[PBEsol] Ta4FeP [P4/mcc]: DOS within ~0.4 eV of EF = 0.838 states/eV per atom
[LDA] MoAu [Pm-3m]: DOS within ~0.2 eV of EF = 1.574 states/eV per atom, average vF = 3.542 10⁵ m/s
[MACE-MPA-0 (machine-learned potential)] WPt5 [P4/mmm]: bulk modulus K = 261 GPa
[PBEsol] InGaMgO4 [R3m], -1.6% biaxial strain in the (0001) plane: CBM effective mass = 0.25 m0
[r2SCAN] GaAl4B3N8 [P3m1]: directionally averaged hole effective mass (harmonic mean) = 0.533 m0
[DSH] ordered W0.5Mo0.5AsBr [P3m1], +2% biaxial strain in the (0001) plane: theoretical VBM–CBM gap = 0.88 eV
[PBEsol] RuCu3Al6 [P3m1]: theoretical VBM–CBM gap = 0.00 eV
[TASK] ordered In0.5Ga0.375Al0.125As [P-4m2], +3% uniaxial strain along [110]: theoretical minimum vertical band gap = 0.889 eV
[HSE06] CmPt2 [Fd-3m]: magnetization M = 2.37 μB/atom
[HSE12] PbSi7C3Ge5 [R3m]: V/N = 17.9 Å^3/atom
[MACE-MPA-0 (machine-learned potential)] TaAu6Sb [P4/mmm]: elastic constant C44 = 13.23 GPa, Voigt-Reuss-Hill Poisson ratio ν_VRH = 0.444, longitudinal wave speed cL in a polycrystal = 2.903 km/s, polycrystalline shear wave velocity = 0.923 km/s, elastic Debye temperature θD = 117.2 K
[MACE-MPA-0 (machine-learned potential)] HfZrB [P2/m], +1.6% biaxial strain in the (001) plane, other dimensions held: elastic strain energy = 9.277 meV atom⁻¹, mean biaxial stress (tension positive) = 5.469 GPa